Compound	Symmetry	System	Theory	Remark	ΔE vs. Imm2 order [meV/atom]
Hg3S2Te	Cc, monoclinic	P1-ordered	mBEEF	doubtful: it includes the strain energy of another functional's geometry	-1.743